BeCu2GeS4 in C2, monoclinic by r2SCAN meta-GGA -> a-axis length 7.368 Å, b lattice parameter 10.10 Å, unit cell dimension c 5.210 Å, volumetric mass density 4.084 g/cm³, average distance from each atom to its closest neighbor 2.176 Å, average nearest-neighbor distance around Ge (CN = 4) 2.249 Å
Hf2S3Se in P-3m1, trigonal, 2D form, 2 layers thick by rev-vdW-DF2 -> EA 5.4 eV
La4SbP2Se in P2/m, monoclinic, neutral interstitial O atom, simulation box of 32 atoms by r2SCAN meta-GGA -> displacement d_max of the most displaced host atom 0.319 Å
NiPtO4 in P2/m, monoclinic by BEEF-vdW -> formation energy referenced to the P-3m1 phases of NiO2 and PtO2 16.20 meV atom⁻¹
Ca4AuSnN2 in Amm2, orthorhombic by r2SCAN meta-GGA -> atomic volume 21 Å3/atom
VCoPtPd in I-4m2, tetragonal, (1 0 0) face, 7.5 Å slab by r2SCAN meta-GGA (remark: doubtful: the cells may be in different spin or electronic states, so their differences needn't come from the stated change) -> N(E) within ~0.2 eV of EF 0.913 states/eV per atom, spin polarisation of the electronic states near the Fermi level -10.45 %, maximum atom-resolved spin moment 1.876 Bohr magnetons
Sb2Bi2Se3Te3 in Cm by r²SCAN+D3(BJ) -> calculated VBM–CBM gap 0.4 eV
Ta3Nb2Au in Cmmm, orthorhombic by r2SCAN meta-GGA -> N(E) within ~0.4 eV of EF 0.821 states/eV per atom, formation energy referenced to the Cmmm phases of Nb5Au and Ta5Au -13.47 meV atom⁻¹
SrPd2Sb in Pnma, orthorhombic, (0 0 1) face, 9.5 Å slab by HSE06 hybrid DFT (remark: doubtful: it includes the strain energy of another functional's geometry) -> surface energy 1.0 J/m2
orthorhombic WP2, Ag atom occupying a W lattice site, 12.5% Ag doping by DFT-LDA -> N(E) within ~0.4 eV of EF 0.280 states/eV per atom
Ag3Ga2AlS6 in I-4 by DFT (PBEsol) -> formation energy from the elements -0.6 eV/atom
Rh3BSn in I4/mcm by r2SCAN meta-GGA -> atomic volume 14 Å3/atom